First-principles data

With r²SCAN+U, we obtain for Fe2W3O8 (space group Cc) a largest local moment of 3.43 μ_B, a saturation magnetization of 0.00 T and an E(lowest non-FM order) − E(FM) of -9 meV per magnetic atom.

Calculations on Co4S3Sb6Sn3 (space group R-3) with DFT-r2SCAN yield a net spin moment of 0.00 μ_B/atom.

With vdW-DF3-opt2, we obtain for As8Mo3Te8W (space group P3m1) a volume of 25.4 A^3/atom.

Calculations on InTe6Y3 (space group Cmc2_1) with DFT-r2SCAN yield a bulk modulus K of 42 GPa.